{"formula": "amorphous oxide with a metal composition of In:Ga:Zn = 1:2:1", "case": "O atom (bonded to 1 In, 2 Ga and 1 Zn; 4.00 Å from the defect) at interstitial H (charge -1; as a hydroxyl; nearest metals Zn at 2.3 Å, Ga at 2.6 Å, In at 2.7 Å, In at 2.7 Å and In at 2.8 Å)", "xc": "HSE06 on r²SCAN geometries", "remark": "such values missed their lab check; a learned potential made the glass; metals trap two of the electrons, and in HSE06 such forms are almost never as stable as charge +1; includes a lasting rearrangement of the glass", "quadrupole coupling C_Q of ¹⁷O [MHz]": -2.74}
{"formula": "amorphous indium zinc oxide with an atomic In:Zn ratio of 2:1", "case": "O atom (bonded to 3 In and 1 Zn; 2.62 Å from the defect) at interstitial H (charge -1; as a hydroxyl; nearest metals Zn at 2.3 Å, Zn at 2.4 Å, Zn at 2.7 Å, In at 2.7 Å and In at 3.0 Å)", "xc": "HSE06 on r²SCAN geometries", "remark": "such values missed their lab check; a learned potential made the glass; it may ionize in a larger cell; metals trap two of the electrons, and in HSE06 such forms are almost never as stable as charge +1", "quadrupole coupling C_Q of ¹⁷O [MHz]": 2.58}
{"formula": "amorphous In-Zn oxide (In:Zn = 1:5)", "case": "O atom (bonded to 1 In and 3 Zn; 3.81 Å from the defect) at interstitial H (charge -1; as H on metal; nearest metals Zn at 1.6 Å, Zn at 1.6 Å, Zn at 2.6 Å, Zn at 2.7 Å and Zn at 2.9 Å)", "xc": "HSE06 on r²SCAN geometries", "remark": "such values missed their lab check; a learned potential made the glass; the structure isn't a minimum in HSE06; usually not the lowest form at this charge; includes a lasting rearrangement of the glass", "quadrupole coupling C_Q of ¹⁷O [MHz]": -1.72}
{"formula": "amorphous oxide with a metal composition of In:Ga:Zn = 3:1:2", "case": "O atom (bonded to 1 In, 1 Ga and 2 Zn; to 1 In, 1 Ga and 1 Zn without the defect; 3.69 Å from the defect) at an O vacancy holding one H (charge -1; as H on metal; the missing O was bonded to 1 In and 2 Zn; nearest metals Zn at 1.8 Å, In at 1.9 Å, Zn at 1.9 Å, In at 3.1 Å and Ga at 3.5 Å)", "xc": "LAK on r²SCAN geometries", "remark": "such values missed their lab check; a learned potential made the glass; it may ionize in a larger cell; metals trap two of the electrons, and in HSE06 such forms are almost never as stable as charge +1", "quadrupole coupling C_Q of ¹⁷O [MHz]": 3.84}
{"formula": "amorphous oxide with a metal composition of In:Ga:Zn = 5:1:6", "case": "O atom (bonded to 2 In and 2 Zn; 3.41 Å from the defect) at an O vacancy (charge 0; the missing O was bonded to 2 In and 2 Zn; nearest metals In at 1.6 Å, In at 1.9 Å, Zn at 2.3 Å, Zn at 2.7 Å and Zn at 2.9 Å)", "xc": "HSE06 on r²SCAN geometries", "remark": "such values missed their lab check; a learned potential made the glass", "quadrupole coupling C_Q of ¹⁷O [MHz]": 2.00}
{"formula": "amorphous In2O3", "case": "O atom (bonded to 3 In; 3.49 Å from the defect) at interstitial H (charge +1; as a hydroxyl; nearest metals In at 2.7 Å, In at 2.7 Å, In at 2.7 Å, In at 3.2 Å and In at 3.8 Å)", "xc": "LAK on r²SCAN geometries", "remark": "such values missed their lab check; a learned potential made the glass; the structure isn't a minimum in HSE06", "quadrupole coupling C_Q of ¹⁷O [MHz]": 5.90}
{"formula": "amorphous gallium zinc oxide with an atomic Ga:Zn ratio of 1:5", "case": "O atom (bonded to 3 Zn; to 4 Zn without the defect; 3.16 Å from the defect) at interstitial H (charge -1; as a hydroxyl; nearest metals Zn at 2.4 Å, Zn at 2.5 Å, Zn at 2.5 Å, Zn at 2.6 Å and Ga at 2.8 Å)", "xc": "HSE06 on r²SCAN geometries", "remark": "such values missed their lab check; a learned potential made the glass; metals trap two of the electrons, and in HSE06 such forms are almost never as stable as charge +1; includes a lasting rearrangement of the glass", "quadrupole coupling C_Q of ¹⁷O [MHz]": 3.74}
{"formula": "amorphous indium zinc oxide with an atomic In:Zn ratio of 5:1", "case": "O atom (bonded to 4 In; 2.70 Å from the defect) at interstitial H (charge -1; as H on metal; nearest metals In at 1.8 Å, In at 1.9 Å, Zn at 2.2 Å, Zn at 3.5 Å and In at 3.5 Å)", "xc": "HSE06 on r²SCAN geometries", "remark": "such values missed their lab check; a learned potential made the glass; usually not the lowest form at this charge", "quadrupole coupling C_Q of ¹⁷O [MHz]": 3.34}
{"formula": "amorphous In-Zn oxide (In:Zn = 1:2)", "case": "O atom (bonded to 2 In and 1 Zn; to 2 In and 2 Zn without the defect; 3.86 Å from the defect) at an O vacancy (charge +2; the missing O was bonded to 2 In and 1 Zn; nearest metals In at 2.1 Å, Zn at 2.2 Å, In at 2.3 Å, Zn at 2.6 Å and Zn at 3.2 Å)", "xc": "HSE06 on r²SCAN geometries", "remark": "such values missed their lab check; a learned potential made the glass", "quadrupole coupling C_Q of ¹⁷O [MHz]": 4.49}
{"formula": "amorphous In-Ga-Zn oxide (In:Ga:Zn = 3:2:1)", "case": "O atom (neighbours Ga at 1.81 Å (which has 4 O), In at 2.15 Å (6 O), In at 2.17 Å (4 O); 2.85 Å from the defect) at an O vacancy holding one H (charge -1; as H on metal; the missing O was bonded to 2 In, 1 Ga and 1 Zn; nearest metals Ga at 2.1 Å, In at 2.1 Å, Zn at 2.5 Å, In at 2.5 Å and In at 3.6 Å)", "xc": "r²SCAN", "remark": "such values missed their lab check; a learned potential made the glass; metals trap two of the electrons, and in HSE06 such forms are almost never as stable as charge +1; includes a lasting rearrangement of the glass", "quadrupole coupling C_Q of ¹⁷O [MHz]": 4.93, "field-gradient asymmetry η": 0.32}
{"formula": "amorphous indium gallium oxide with an atomic In:Ga ratio of 1:2", "case": "O atom (bonded to 1 In and 2 Ga at 1.83 to 2.20 Å), defect-free, quenched sample 5", "xc": "LAK on r²SCAN geometries", "remark": "such values missed their lab check; a learned potential made the glass", "quadrupole coupling C_Q of ¹⁷O [MHz]": 3.40}
{"formula": "amorphous In-Ga oxide (In:Ga = 1:5)", "case": "O atom (bonded to 3 Ga; 3.21 Å from the defect) at an O vacancy with two H 4.2 and 7.2 Å away (charge +2; as one H on metal and a hydroxyl; the missing O was bonded to 3 Ga; the metals nearest to the vacant site are Ga at 1.9 Å, Ga at 2.2 Å, Ga at 2.3 Å, Ga at 3.0 Å and Ga at 3.0 Å)", "xc": "LAK on r²SCAN geometries", "remark": "such values missed their lab check; a learned potential made the glass", "quadrupole coupling C_Q of ¹⁷O [MHz]": 3.83}
{"formula": "amorphous gallium zinc oxide with an atomic Ga:Zn ratio of 2:1", "case": "O atom (bonded to 2 Ga and 1 Zn; 3.00 Å from the defect) at an O vacancy (charge 0; the missing O was bonded to 3 Ga; nearest metals Ga at 1.4 Å, Ga at 1.6 Å, Ga at 2.0 Å, Zn at 3.4 Å and Ga at 3.5 Å)", "xc": "r²SCAN", "remark": "such values missed their lab check; a learned potential made the glass", "quadrupole coupling C_Q of ¹⁷O [MHz]": 6.05, "field-gradient asymmetry η": 0.12}
{"formula": "amorphous In-Ga-Zn oxide (In:Ga:Zn = 4:1:1)", "case": "O atom (bonded to 2 In, 1 Ga and 1 Zn; 3.52 Å from the defect) at an O vacancy with one H 2.6 Å away (charge -1; as H on metal; the missing O was bonded to 3 In and 1 Zn; the metals nearest to the vacant site are Ga at 1.7 Å, In at 1.7 Å, In at 2.5 Å, In at 2.9 Å and Zn at 3.2 Å)", "xc": "HSE06 on r²SCAN geometries", "remark": "such values missed their lab check; a learned potential made the glass; metals trap two of the electrons, and in HSE06 such forms are almost never as stable as charge +1", "quadrupole coupling C_Q of ¹⁷O [MHz]": -2.44}
{"formula": "amorphous indium gallium oxide with an atomic In:Ga ratio of 1:1", "case": "O atom (bonded to 3 Ga; 3.45 Å from the defect) at an O vacancy (charge +2; the missing O was bonded to 1 In and 2 Ga; nearest metals In at 2.2 Å, Ga at 2.4 Å, Ga at 2.8 Å, In at 2.9 Å and In at 3.4 Å)", "xc": "LAK on r²SCAN geometries", "remark": "such values missed their lab check; a learned potential made the glass; includes a lasting rearrangement of the glass", "quadrupole coupling C_Q of ¹⁷O [MHz]": 4.29}
{"formula": "amorphous Ga-Zn oxide (Ga:Zn = 1:1)", "case": "O atom (bonded to 2 Ga and 1 Zn at 1.83 to 1.99 Å), defect-free, quenched sample 6", "xc": "LAK on r²SCAN geometries", "remark": "such values missed their lab check; a learned potential made the glass", "quadrupole coupling C_Q of ¹⁷O [MHz]": 5.62}
{"formula": "amorphous gallium zinc oxide with an atomic Ga:Zn ratio of 5:1", "case": "O atom (bonded to 3 Ga; 2.68 Å from the defect) at interstitial H (charge -1; as H on metal; nearest metals Zn at 1.7 Å, Ga at 1.7 Å, Zn at 2.8 Å, Ga at 3.1 Å and Ga at 3.1 Å)", "xc": "HSE06 on r²SCAN geometries", "remark": "such values missed their lab check; a learned potential made the glass; usually not the lowest form at this charge", "quadrupole coupling C_Q of ¹⁷O [MHz]": 5.03}
{"formula": "amorphous indium gallium oxide with an atomic In:Ga ratio of 2:1", "case": "O atom (bonded to 4 In; 3.55 Å from the defect) at an O vacancy holding one H (charge +1; as H on metal; the missing O was bonded to 1 In and 2 Ga; nearest metals In at 1.6 Å, Ga at 1.9 Å, Ga at 3.2 Å, In at 3.2 Å and Ga at 3.3 Å)", "xc": "LAK on r²SCAN geometries", "remark": "such values missed their lab check; a learned potential made the glass; includes a lasting rearrangement of the glass", "quadrupole coupling C_Q of ¹⁷O [MHz]": 1.07}
{"formula": "amorphous indium zinc oxide with an atomic In:Zn ratio of 1:3", "case": "O atom (bonded to 1 In and 4 Zn; 2.66 Å from the defect) at an O vacancy holding one H (charge -1; as H on metal; the missing O was bonded to 1 In and 3 Zn; nearest metals Zn at 1.9 Å, Zn at 2.1 Å, Zn at 2.1 Å, In at 2.2 Å and Zn at 3.1 Å)", "xc": "r²SCAN", "remark": "such values missed their lab check; a learned potential made the glass; it may ionize in a larger cell; metals trap two of the electrons, and in HSE06 such forms are almost never as stable as charge +1", "quadrupole coupling C_Q of ¹⁷O [MHz]": 1.42, "field-gradient asymmetry η": 0.59}
{"formula": "amorphous oxide with a metal composition of In:Ga:Zn = 1:1:4", "case": "O atom (bonded to 1 In and 3 Zn; 3.13 Å from the defect) at an O vacancy holding one H (charge -1; as H on metal; the missing O was bonded to 1 In and 2 Zn; nearest metals Zn at 1.6 Å, Zn at 1.8 Å, In at 1.8 Å, In at 2.8 Å and Zn at 2.8 Å)", "xc": "HSE06 on r²SCAN geometries", "remark": "such values missed their lab check; a learned potential made the glass; metals trap two of the electrons, and in HSE06 such forms are almost never as stable as charge +1", "quadrupole coupling C_Q of ¹⁷O [MHz]": -1.63}
{"formula": "amorphous In-Ga-Zn oxide (In:Ga:Zn = 1:3:6)", "case": "O atom (bonded to 2 Ga and 1 Zn; 3.29 Å from the defect) at interstitial H (charge -1; as H on metal; nearest metals Ga at 1.6 Å, Ga at 2.0 Å, Ga at 2.9 Å, In at 3.0 Å and Zn at 3.3 Å)", "xc": "LAK on r²SCAN geometries", "remark": "such values missed their lab check; a learned potential made the glass; usually not the lowest form at this charge", "quadrupole coupling C_Q of ¹⁷O [MHz]": 5.15}
{"formula": "amorphous oxide with a metal composition of In:Ga:Zn = 2:1:2", "case": "O atom (bonded to 2 In and 1 Ga; 2.77 Å from the defect) at interstitial H (charge -1; as H on metal; nearest metals Ga at 1.6 Å, Ga at 1.9 Å, Zn at 3.1 Å, In at 3.1 Å and Ga at 3.4 Å)", "xc": "r²SCAN", "remark": "such values missed their lab check; a learned potential made the glass; usually not the lowest form at this charge; includes a lasting rearrangement of the glass", "quadrupole coupling C_Q of ¹⁷O [MHz]": 6.33, "field-gradient asymmetry η": 0.19}
{"formula": "amorphous InGaZnO4 (cooled at 270 K/ps)", "case": "O atom (bonded to 2 In and 1 Zn; 2.95 Å from the defect) at interstitial H (charge -1; as a hydroxyl; nearest metals Zn at 2.3 Å, Zn at 2.4 Å, In at 3.0 Å, Ga at 3.0 Å and In at 3.0 Å)", "xc": "r²SCAN", "remark": "such values missed their lab check; a learned potential made the glass; metals trap two of the electrons, and in HSE06 such forms are almost never as stable as charge +1", "quadrupole coupling C_Q of ¹⁷O [MHz]": 4.47, "field-gradient asymmetry η": 0.69}
{"formula": "amorphous indium zinc oxide with an atomic In:Zn ratio of 1:1", "case": "O atom (bonded to 2 In and 1 Zn; 2.14 Å from the defect) at interstitial H (charge -1; as a hydroxyl; nearest metals Zn at 2.3 Å, Zn at 2.5 Å, In at 2.8 Å, Zn at 3.3 Å and In at 3.3 Å)", "xc": "HSE06 on r²SCAN geometries", "remark": "such values missed their lab check; a learned potential made the glass; it may ionize in a larger cell; metals trap two of the electrons, and in HSE06 such forms are almost never as stable as charge +1", "quadrupole coupling C_Q of ¹⁷O [MHz]": 5.90}
{"formula": "amorphous indium gallium oxide with an atomic In:Ga ratio of 3:1", "case": "O atom (bonded to 3 In and 1 Ga at 1.86 to 2.27 Å), defect-free, quenched sample 6", "xc": "LAK on r²SCAN geometries", "remark": "such values missed their lab check; a learned potential made the glass", "quadrupole coupling C_Q of ¹⁷O [MHz]": -1.60}
{"formula": "amorphous oxide with a metal composition of In:Ga:Zn = 3:1:1", "case": "O atom (bonded to 2 In, 1 Ga and 1 Zn at 1.86 to 2.53 Å), defect-free, quenched sample 7", "xc": "LAK on r²SCAN geometries", "remark": "such values missed their lab check; a learned potential made the glass", "quadrupole coupling C_Q of ¹⁷O [MHz]": 2.11}
{"formula": "amorphous oxide with a metal composition of In:Ga:Zn = 1:4:1", "case": "O atom (bonded to 1 In and 2 Ga; 3.14 Å from the defect) at an O vacancy (charge +2; the missing O was bonded to 1 In and 3 Ga; nearest metals Ga at 2.1 Å, Ga at 2.2 Å, Ga at 2.3 Å, In at 2.5 Å and Ga at 3.1 Å)", "xc": "HSE06 on r²SCAN geometries", "remark": "such values missed their lab check; a learned potential made the glass; includes a lasting rearrangement of the glass", "quadrupole coupling C_Q of ¹⁷O [MHz]": 5.44}
{"formula": "amorphous In-Ga-Zn oxide (In:Ga:Zn = 2:1:3)", "case": "O atom (bonded to 4 Zn at 1.97 to 2.10 Å), defect-free, quenched sample 3", "xc": "r²SCAN with semicore states", "remark": "such values missed their lab check; a learned potential made the glass", "quadrupole coupling C_Q of ¹⁷O [MHz]": 2.49}
{"formula": "amorphous oxide with a metal composition of In:Ga:Zn = 2:1:1", "case": "O atom (bonded to 1 In, 1 Ga and 2 Zn; 3.37 Å from the defect) at an O vacancy holding one H (charge -1; as H on metal; the missing O was bonded to 1 In, 1 Ga and 1 Zn; nearest metals Zn at 1.5 Å, Ga at 1.8 Å, In at 2.0 Å, Ga at 2.7 Å and Zn at 3.5 Å)", "xc": "LAK on r²SCAN geometries", "remark": "such values missed their lab check; a learned potential made the glass; the structure isn't a minimum in HSE06; it may ionize in a larger cell; metals trap two of the electrons, and in HSE06 such forms are almost never as stable as charge +1", "quadrupole coupling C_Q of ¹⁷O [MHz]": -2.40}
{"formula": "amorphous oxide with a metal composition of In:Ga:Zn = 5:1:3", "case": "O atom (bonded to 4 In; 3.62 Å from the defect) at interstitial H (charge +1; as a hydroxyl; nearest metals Zn at 2.6 Å, In at 2.6 Å, In at 2.7 Å, In at 2.7 Å and In at 2.8 Å)", "xc": "r²SCAN", "remark": "such values missed their lab check; a learned potential made the glass", "quadrupole coupling C_Q of ¹⁷O [MHz]": 3.62, "field-gradient asymmetry η": 0.58}
{"formula": "amorphous oxide with a metal composition of In:Ga:Zn = 2:3:1", "case": "O atom (bonded to 1 In and 3 Ga; 3.08 Å from the defect) at an O vacancy (charge 0; the missing O was bonded to 2 In and 1 Ga; nearest metals Ga at 1.5 Å, In at 2.4 Å, In at 2.5 Å, Zn at 2.9 Å and Ga at 2.9 Å)", "xc": "r²SCAN", "remark": "such values missed their lab check; a learned potential made the glass", "quadrupole coupling C_Q of ¹⁷O [MHz]": -2.38, "field-gradient asymmetry η": 0.82}